When monoclinic SrAgO₂ [C2/m] is calculated with r2SCAN, the lowest optical-branch frequency at the BZ center (negative for an imaginary mode) is 61.44 cm-1.
We ran PET-OMAD-S (machine-learned potential) on In4AlN2As3 [R3m] (on the lattice of Ga4AlN2As3) and found that its lowest optical-branch frequency at the BZ center (negative for an imaginary mode) is -54.04 cm-1.
We ran r2SCAN on orthorhombic TaNb₃AsBi₃ [Pmm2] (under uniaxial strain of +2.4% in the [010] direction, other dimensions fixed) and found that its lowest optical-branch frequency at the BZ center (negative for an imaginary mode) is 41.34 cm-1.
When orthorhombic Ta₆Cr₂FeCo₃ [Immm] is calculated with PBEsol, the lowest optical-branch frequency at the BZ center (negative for an imaginary mode) is 93.33 cm-1.
When tetragonal ordered CdGe₀.₅Si₀.₅N₂ [I4̄] is calculated with LDA, the lowest optical-branch frequency at the BZ center (negative for an imaginary mode) is 127.0 cm-1.
When trigonal HfTa₂C₃ [P3̄m1] is calculated with MACE-MPA-0 (machine-learned potential), the lowest optical-branch frequency at the BZ center (negative for an imaginary mode) is 73.51 cm-1.
When Cu2Al [I4/mmm] is calculated with PBEsol, the lowest optical-branch frequency at the BZ center (negative for an imaginary mode) is 195.3 cm-1.
We ran PBEsol on Fr2KYBr6 [Fm-3m] and found that its lowest optical-branch frequency at the BZ center (negative for an imaginary mode) is -26.92 cm-1, its direction-averaged optical dielectric constant is 3.030, its static refractive index n(0) averaged over directions is 1.741 and its double refraction (n_e − n_o) is 0.000.
When tetragonal Cs₂MgH₄ [I4/mmm] is calculated with r2SCAN, the lowest optical-branch frequency at the BZ center (negative for an imaginary mode) is 61.43 cm-1, the direction-averaged optical dielectric constant is 3.377, the static refractive index n(0) averaged over directions is 1.838 and the double refraction (n_e − n_o) is -0.057.
We ran HSE06 on CrB3 [R-3m] and found that its lowest optical-branch frequency at the BZ center (negative for an imaginary mode) is 310.2 cm-1.
We ran r2SCAN on tetragonal Ta₂Co [I4/mcm] (under biaxial strain of -1% in the (110) plane) and found that its lowest optical-branch frequency at the BZ center (negative for an imaginary mode) is 89.18 cm-1.
When trigonal Ni₂AlSi₂ [P3̄m1] is calculated with r2SCAN, the lowest optical-branch frequency at the BZ center (negative for an imaginary mode) is 101.5 cm-1.